crystal; method; log10 of the forward rate coefficient in s⁻¹ at 200 °C; log10 of the forward rate coefficient in s⁻¹ at 300 °C; log10 of the forward rate coefficient in s⁻¹ at 400 °C; log10(k_rev/s⁻¹) at 300 °C, per site at unit coverages
the reaction Al(N(CH3)3)* → Al* + N(CH3)3* on Mo(110); harmonic transition-state theory on RPBE//rev-vdW-DF2; 2.5; 4.4; 5.7; 10.8